Simulation summary

| formula | symmetry | method | mean atomic volume [Å³ per atom] |
|---|---|---|---|
| MgCrMoO4 | Imma | r2SCAN+U | 11 |